First-principles data

Calculations on CdGeTeO6 in P312 with PBEsol yield a calculated direct gap E$_g$,dir of 2.213 eV.

Calculations on BaLuAgS3 in Cmcm (+0.5% biaxial strain in the (001) plane) with HSE06 yield a calculated direct gap E$_g$,dir of 2.808 eV.

Calculations on Al3GaO4 in C2 with HSE12 yield a calculated direct gap E$_g$,dir of 3.977 eV and a median optical transition energy E$_{med}$ of 8.755 eV.

Calculations on Ga$_4$BPAs$_4$ in Imm2 with evGW0@r²SCAN yield a calculated direct gap E$_g$,dir of 0.961 eV.

Calculations on Li$_2$MgSiS$_4$ in I-42m with DD-r²SCANH yield a calculated direct gap E$_g$,dir of 5.347 eV.

Calculations on Bi$_4$As$_2$Se$_3$ in P-3m1 with r²SCANh yield a calculated direct gap E$_g$,dir of 0.932 eV.

With TASK, we obtain for ZrSrSeO$_6$ in P312 (in the unit cell of SrZrTeO$_6$) a calculated direct gap E$_g$,dir of 3.270 eV.

Calculations on SnHfO$_4$ in Cmmm with r2SCAN yield a calculated direct gap E$_g$,dir of 3.054 eV.

With PBEsol, we obtain for Nb$_2$O$_5$ (diniobium pentoxide) in C2/m (shear strain of +2.25% between the [100] and [010] directions) a calculated direct gap E$_g$,dir of 2.724 eV. Experimentally, unstrained Nb2O5 (orthorhombic, Pbam) has a band gap of 3.5 eV.

With evGW0@r²SCAN, we obtain for HgYCsSe$_3$ in Cmcm (-0.75% strain applied along the [010] axis) a calculated direct gap E$_g$,dir of 2.740 eV. Experimentally, unstrained HgYCsSe3 (orthorhombic, Cmcm) has a band gap of 2.54 eV (single crystal, (001) face, measured on (001) crystal face).

Calculations on IBr$_3$ in P-1 (at 3 GPa) with DD-r²SCANH yield a calculated direct gap E$_g$,dir of 1.872 eV.

Calculations on Bi$_2$O$_2$Te (bismuth oxytelluride) in I4/mmm (shear strain of +1.5% between the [100] and [001] directions) with HSE06 yield a calculated direct gap E$_g$,dir of 1.733 eV, an E(ε) − E(0) of 0.385 meV atom⁻¹ and a stress in shear of 0.404 GPa.